Computed values

According to r2SCAN, YPt₂Si (Pnma) has a density of states within about 0.4 eV of the Fermi energy of 0.351 states/eV per atom. According to PBEsol, TiAuCu₂ (Fm3̄m) has a ΔEf of -0.2 eV per atom. According to LDA, Ti₂Co (Fd3̄m) (remark: doubtful: it includes the strain energy of another functional's geometry) has a ΔEf of -0.3 eV per atom. According to PBEsol, the HfSnGe₂O₈(100) surface (Cmmm) (slab thickness = 9.7 Å) has a calculated bandgap of 0.8 eV. According to r2SCAN+rVV10, a Co dopant on a Pd site (Co_Pd) in NbPdSi (Pnma) (on 1 of 8 sublattice sites) has an energy of substitution of 0.3 eV. According to PET-MAD-S 1.6 (machine-learned potential), La₆In₂Au₁₀Ag₃Ga₉ (P2) (distant dopant pair) (remark: doubtful) has an E_int of the pair (< 0 for attraction) of 0.100 eV. At the r2SCAN level, a Fe dopant on an As site (Fe_As) in silver arsenate (P4̄3n) (on 1 of 4 sublattice sites) shows a lattice constant a of 6.113 Å, an average distance from the dopant site to its 4 nearest neighbors of 1.739 Å and a relative change in mean atomic volume of -1.277 %. At the MACE-MPA-0 (machine-learned potential) level, Au₃Cu₂ (I4/mmm) shows a B0 of 132 GPa. At the r2SCAN+D3(BJ) level, a 2D form of Zr₂SeTe₃ (Pm) (2-layer slab) shows an electron work function of 5.0 eV. At the BEEF-vdW level, a neutral native Ag interstitial (Agᵢ) in Au₁₂AgZn₃ (P4/mmm) (supercell size: 32 atoms) shows a density of states within about 0.4 eV of the Fermi energy of 0.265 states/eV per atom. According to optPBE-vdW, the (100) surface of AgSbS2 (Pnma) (12.4 Å film) has a conduction band minimum below the vacuum level of 5.0 eV. At the r2SCAN level, the Mg₃Sc₄Cu(110) surface (P4/mmm) (slab thickness = 11.5 Å) shows an average nearest-neighbor distance ⟨dNN⟩ of 2.940 Å, a distance between the top and bottom atomic planes of the slab of 9.370 Å and a min. internuclear distance of 2.618 Å.